DFT results

Task: estimate the PBE0-D3(BJ)//ωB97X-D3(BJ) result for the gas-phase dissociative ionization e⁻ + NiF(dmap) → Ni(dmap)⁺ + F + 2 e⁻ (dmap: 1-dimethylamino-2-propoxo) (remark: not checked against measurements).
Answer: 0 K thermochemical threshold energy 11.54 eV

Task: estimate the hybrid DFT (HSE06) result for interstitial O in amorphous In-Ga-Zn oxide (In:Ga:Zn = 3:1:1) (at a site where it rests at charge 0 as a peroxide ion, with O bonded to In at 2.19 Å, In at 2.24 Å, and O bonded to Zn at 2.05 Å, In at 2.21 Å, In at 2.22 Å) (remark: a learned potential made the glass; not checked against measurements, and a related check on crystals missed; one site in one model).
Answer: charge-state transition level (0/-2) referenced to the VBM 1.63 eV